C8H12ClNO6 in P-1, triclinic; r²SCAN+rVV10; mean atoms-in-molecules (AIM) basin volume for C: 9.4 Å^3; mean atoms-in-molecules (AIM) basin volume for H: 4.6 Å^3; mean atoms-in-molecules (AIM) basin volume for O: 15.8 Å^3; mean atoms-in-molecules (AIM) basin volume for N: 11.9 Å^3; mean atoms-in-molecules (AIM) basin volume for Cl: 5.5 Å^3
GaLa3Si3 in Imm2, orthorhombic; r2SCAN; mean atoms-in-molecules (AIM) basin volume for La: 25.0 Å^3; mean atoms-in-molecules (AIM) basin volume for Ga: 21.0 Å^3; mean atoms-in-molecules (AIM) basin volume for Si: 25.3 Å^3
GaLaRu in C2/m, monoclinic; r2SCAN; mean atoms-in-molecules (AIM) basin volume for La: 22.7 Å^3; mean atoms-in-molecules (AIM) basin volume for Ru: 21.9 Å^3; mean atoms-in-molecules (AIM) basin volume for Ga: 20.7 Å^3
C4N3OZr8 in R-3m, rhombohedral; r2SCAN; mean atoms-in-molecules (AIM) basin volume for Zr: 11.6 Å^3; mean atoms-in-molecules (AIM) basin volume for C: 14.2 Å^3; mean atoms-in-molecules (AIM) basin volume for O: 12.0 Å^3; mean atoms-in-molecules (AIM) basin volume for N: 13.3 Å^3